- PbHg3CdZn4Sn3O16 (No. 1): r²SCAN total magnetic moment per atom 0.00 Bohr magnetons per atom
- KLaO2 (No. 194): r²SCAN total magnetic moment per atom 0.00 Bohr magnetons per atom
- TiTaC2 (No. 166): r²SCAN total magnetic moment per atom 0.00 Bohr magnetons per atom
- Zn2Cr7Se3S6 (No. 162): r²SCAN (remark: the magnetic order is undecided) total magnetic moment per atom 0.00 Bohr magnetons per atom